Simulation summary

formula	system	method	remark	energy relative to the wurtzite film [meV per formula unit]
layered hexagonal (held flat) AlN with Mg on 8.33% of the cation sites and Zr on 8.33% of the cation sites	clamped to the wurtzite phase's (0001) plane at -3% biaxial strain, one quasi-random Al40Mg4Zr4N48 cell	r²SCAN+rVV10	not checked against measurements	556.8
layered hexagonal GaN co-doped with 8.33 cat% Zn and 8.33 cat% Ti, held flat	in-plane cell vectors of the wurtzite phase's (0001) plane scaled by -2% biaxial strain, one special quasi-random Ga40Zn4Ti4N48 cell	r2SCAN	not checked against measurements	566.7
layered hexagonal AlN co-doped with 8.33 cat% Mg and 8.33 cat% Hf, held flat	in-plane cell vectors of the wurtzite phase's (0001) plane scaled by 0% biaxial strain, one special quasi-random Al40Mg4Hf4N48 cell	HSE06 on r²SCAN+rVV10 geometries	not checked against measurements	321.9
layered hexagonal GaN co-doped with 8.33 cat% Zn and 8.33 cat% Hf, held flat	in-plane cell vectors of the wurtzite phase's (0001) plane scaled by -2% biaxial strain, one special quasi-random Ga40Zn4Hf4N48 cell	r2SCAN	not checked against measurements	543.8
layered hexagonal AlN co-doped with 16.7 cat% Ca and 16.7 cat% Hf, held flat	in-plane cell vectors of the wurtzite phase's (0001) plane scaled by 0% biaxial strain, one special quasi-random Al32Ca8Hf8N48 cell	HSE06 on r²SCAN+rVV10 geometries	not checked against measurements	316.7
Y-doped layered hexagonal AlN (8.33% of cation sites, layers held flat)	in-plane cell vectors of the wurtzite phase's (0001) plane scaled by +1% biaxial strain, one special quasi-random Al44Y4N48 cell	r²SCAN+rVV10	not checked against measurements	336.8